YLa (P6̄m2) by SevenNet-l3i5 (machine-learned potential) -> wavenumber of the lowest-lying optical phonon at the Brillouin zone centre (negative if imaginary) 49.06 1/cm
SnGeS₄ (P2/m) by LDA -> average volume per atom 20.2 Å³/atom